Simulation summary

Crystal, Space group, Theory, Remark, Formation energy referenced to the C2 phases of ZnN6 and CdN6 [meV atom⁻¹]
ZnCdN12, "P1, triclinic", PET-MAD-S 1.6 (machine-learned potential), doubtful: the cell and its end members may not have kept one structure, 4.964